DFT-r2SCAN gives Pb3CdSn2Te6 (space group Cmmm) (remark: doubtful: it includes the strain energy of another functional's geometry) an enthalpy of formation of -0.4 eV atom⁻¹.